Ti2ZnSn [I4/mmm, #139] was studied in TM, where its density of electronic states g(E) within roughly 0.4 eV on either side of the Fermi level equals 0.790 states/eV per atom.
CaAs2 [Pnma, #62] was studied in DFT-r2SCAN, where its theoretical E_g equals 0.00 eV.